Calculated properties

Task: estimate the r2SCAN+rVV10 result for trigonal lanthanum palladium iodide LaPdI [P-3m1].
Answer: magnetic moment per atom 0.0 μB/atom

Q: What does HSE06 hybrid DFT give for scheelite SrWO4 [I41/a]?
A: The magnetic moment per atom is 0.0 μB/atom.

Task: estimate the r2SCANh result for triclinic cadmium zinc tantalum nitride CdZn15Ta8N24 [P1].
Answer: magnetic moment per atom 0.0 μB/atom

Task: estimate the HSE06 hybrid DFT result for NiSnF4 [C2/c].
Answer: magnetic moment per atom 0.0 μB/atom

Task: estimate the r2SCAN+rVV10 result for NaCuTe2 [P21/c].
Answer: magnetic moment per atom 0.0 μB/atom

Q: What does DFT (PBEsol) give for Nb15IrC8 [Cm]?
A: The magnetic moment per atom is 0.0 μB/atom.

Task: estimate the r2SCAN+rVV10 result for cubic CaNb2O6 (calcium metaniobate) [Pm-3].
Answer: magnetic moment per atom 0.0 μB/atom

Q: What does r2SCAN meta-GGA give for Zr4C3Bi [P63/mmc]?
A: The magnetic moment per atom is 0.0 μB/atom.

Q: What does r2SCAN meta-GGA give for Ru5Rh3 [Pmm2]?
A: The magnetic moment per atom is 0.0 μB/atom.

Task: estimate the r2SCAN meta-GGA result for orthorhombic Al5O3N3 [Pmm2].
Answer: magnetic moment per atom 0.0 μB/atom

Task: estimate the r2SCAN meta-GGA result for hexagonal Zr2BTe [P6_3/mmc].
Answer: magnetic moment per atom 0.0 μB/atom

Task: estimate the r2SCAN meta-GGA result for Sc2Ni2Ge3 [Cmcm].
Answer: magnetic moment per atom 0.0 μB/atom

Task: estimate the DFT (PBEsol) result for tetragonal Rh-In-Ga compound Rh2InGa [P4/mmm].
Answer: magnetic moment per atom 0.0 μB/atom

Task: estimate the r2SCAN meta-GGA result for rhombohedral Zr-Ta-Fe-Al compound Zr2TaFe8Al [R3m].
Answer: magnetic moment per atom 1.3 μB/atom

Q: What does optB86b-vdW give for tetragonal LuOI (lutetium oxide iodide) [P4/nmm]?
A: The magnetic moment per atom is 0.0 μB/atom.

Q: What does HSE06 hybrid DFT give for YRuO3 [Pnma]?
A: The magnetic moment per atom is 0.0 μB/atom.